First-principles data

r2SCAN run on Hf3BN (space group P21/m, #11) finished: volume = 14.4 Å³/atom
r2SCAN run on RuDySi2 (space group P21/m, #11) (remark: 4f moments left out) finished: net magnetization = 0.00 μB per atom